Computed values

Sr2CdSi2O7 (P-421m) by DFT (r2SCAN) => mean electron mass 0.47 electron masses
Sr2ThMn2As4 (R-3m) by DFT (r2SCAN) => mean electron mass 0.64 electron masses
LiBaAs (P-6m2) by r2SCAN+rVV10 => mean electron mass 0.22 electron masses
K2PdBr6 (Fm-3m) by DFT (r2SCAN) => mean electron mass 0.42 electron masses
AgHgScI6 (P312) by r2SCAN+rVV10 => mean electron mass 0.86 electron masses
CsLuZnSe3 (Cmcm) by DFT (r2SCAN) => mean electron mass 0.55 electron masses
tetragonal double perovskite Sr2CaWO6 by DFT (r2SCAN) => mean electron mass 1.03 electron masses
AgI (P63/mmc) by r2SCAN+D4 => mean electron mass 0.20 electron masses [measured: AgI (phase not stated): electron mass 0.53 m_e (weighted average over directions)]
Zn3SeS2 (Pmn21) by DFT (r2SCAN) => mean electron mass 0.18 electron masses
CuHgAlS3 (Pmm2) by DFT (r2SCAN) => mean electron mass 0.16 electron masses
YP8I3 (P-1) by r2SCAN+rVV10 => mean electron mass 0.23 electron masses
TlPb2Nb3O10 (C2/m) by DFT (r2SCAN) => mean electron mass 2.07 electron masses
HgReO4 (P21/c) by r2SCAN+rVV10 => mean electron mass 2.66 electron masses
Tl2HfSnSe4 (C2/c) by r2SCAN+rVV10 => mean electron mass 0.30 electron masses
LaMg2I7 (C2/m) by r2SCAN+rVV10 => mean electron mass 1.65 electron masses
Ca2SBr2 (R-3m) by r2SCAN+rVV10 => mean electron mass 0.87 electron masses